DFT results

formula  symmetry  system  functional  remark  result  experiment
TiTa3S6  Pmma  -  r2SCAN+rVV10  -  energy of formation -1.41 eV/atom  -
Al7 As6 Li1 Se2  Pmc2₁  -  G0W0@r2SCAN (with r2SCAN's spin-orbit coupling added)  -  theoretical least direct gap by G0W0 with spin-orbit coupling 2.95 eV; theoretical excess of the least direct gap over the band gap by G0W0 with spin-orbit coupling 0.07 eV  -
Bi2 O3  Pa3̄  -  r2SCAN meta-GGA  -  energy of formation -1.25 eV/atom  Bi2 O3 (P21/c): formation enthalpy -573.9 kJ/mol
Ba3MgAs2F2  P-1  -  r2SCAN meta-GGA  -  volume 26.6 Å³/atom  -
monoclinic Ba₂TiO₄  -  element: O, temperature: 1200, vacancies: 2  PET-MAD corrected by r2SCAN+U, by classical dynamics  from simulated cells that differ widely  activation energy of O's diffusion with 2% of its sites empty, in dynamics under a potential corrected by DFT 0.86 eV  -
NaBa4B3N6  Im-3m  -  r2SCAN+rVV10  -  bulk modulus 71 GPa  -
Ge1 Mn1 Zr1  P6̄2m  (112̄0) facet  r2SCAN meta-GGA  -  surface energy 1.95 J/m2  -
Se2 Zr1  Fd3̄m  (111) facet  r2SCAN meta-GGA  -  surface energy 0.64 J/m2  -
O16 Sc1 Sr8 V3  P1̄  -  r2SCAN+U  the magnetic order is undecided  net moment 0.07 μB/atom  -
Ac1 As2 Ni2  Pnma  (113) facet, NSP calculation  r2SCAN meta-GGA  -  surface energy 1.12 J/m2  -
Be1 O5 Zn4  Cmc2₁  -  HSE06 hybrid DFT  -  net moment 0.00 μB/atom  -
BeV2O4  P21/c  (11-2) surface  r2SCAN+U  -  surface energy 1.63 J/m2  -